DFT results

detailed balance with unit sticking on optB88-vdW//rev-vdW-DF2 run on CH2CHCHCH2 adsorbate on Ru(10-15) (remark: the same calculation in rev-vdW-DF2 missed its lab check on binding energies) finished: lg(k_des/s⁻¹) at T = 200 °C = -14.4, lg(k_des/s⁻¹) at T = 300 °C = -8.8, lg(k_des/s⁻¹) at T = 400 °C = -4.9